Calculated properties

ordered ZnSe0.125Te0.875 [P-42m]; r2SCAN meta-GGA; mean electron effective mass: 0.12 electron masses
In4Au4BiSb3 [P-43m]; DFT-LDA; volume: 25 Å³ per atom